## Al4 Nb5 Ti1 W2 (I4mm)
PBEsol results
formation energy: -0.2 eV/atom